DFT results

Compound; Space group; Case; Method; Remark; Result
Co; Fm3̄m; vacancy-trapped boron, FM, equilibrium vacancies, p(B₂H₆) = p(H₂) = 1 bar, compound formation neglected; r2SCAN on rescaled RPBE geometries; "not checked against measurements; this functional tends to overestimate metals' moments"; "log10 of the solubility in B atoms per host atom (100 °C) -11.2; log10 of the solubility in B atoms per host atom (400 °C) -3.0"
TiSi; Pnma; Bᵢ center, p(B₂H₆) = p(H₂) = 1 bar, assuming no compound formation; DFT (r2SCAN); "not checked against measurements; beyond the dilute limit, so only a formal value"; log10 of the solubility in B atoms per host atom (800 °C) -1.4
Ir; Fm3̄m; vacancy-trapped boron, equilibrated vacancies, P_B₂H₆ = P_H₂ = 1 bar, provided no compound phase forms; PBEsol on rescaled r2SCAN geometries; "not checked against measurements; beyond the dilute limit, so only a formal value"; log10 of the solubility in B atoms per host atom (800 °C) -0.9
RhSi; Pnma; Bᵢ center, p(B₂H₆) = p(H₂) = 1 bar, assuming no compound formation; PBEsol on rescaled r2SCAN geometries; "not checked against measurements; beyond the dilute limit, so only a formal value"; log10 of the solubility in B atoms per host atom (800 °C) -0.7